{"compound": "sulvanite-type copper tantalum selenide(110)", "space_group": "P-43m, cubic", "method": "r2SCAN", "surface energy [J/m2]": 0.6}
{"compound": "NbSmN2(012)", "space_group": "Pnma, orthorhombic", "method": "r2SCAN", "surface energy [J/m2]": 1.8}
{"compound": "AlSiSe(0001)", "space_group": "R-3m, rhombohedral", "method": "r2SCAN", "surface energy [J/m2]": 0.0}
{"compound": "Ba24MnSi7O40", "space_group": "I-4m2", "system": "(110) surface", "method": "r2SCAN", "surface energy [J/m2]": 0.8}
{"compound": "GaFe4Mn(1-11)", "space_group": "P-1, triclinic", "method": "r2SCAN", "surface energy [J/m2]": 2.1}
{"compound": "BiY2O2(001)", "space_group": "I4/mmm, tetragonal", "method": "r²SCAN+rVV10", "surface energy [J/m2]": 1.2}
{"compound": "Sc16Mo7TeO48", "space_group": "Fmmm", "system": "(100) surface", "method": "r2SCAN", "surface energy [J/m2]": 1.0}
{"compound": "dicalcium aluminate(110)", "space_group": "Ima2, orthorhombic", "method": "r2SCAN", "remark": "may be polar", "surface energy [J/m2]": 2.3}